DFT results

AgAl$_{4}$Co$_{2}$ [R$\bar{3}$m], without spin polarization by r2SCAN (remark: doubtful: it includes the strain energy of another functional's geometry) -> energy relative to the ferromagnetically initialized state 109.5 meV per Co atom